{"formula": "LaRu₂GeSi", "sg": "I4mm", "xc": "DFT-PBEsol", "V/N [Å3/atom]": 17.8}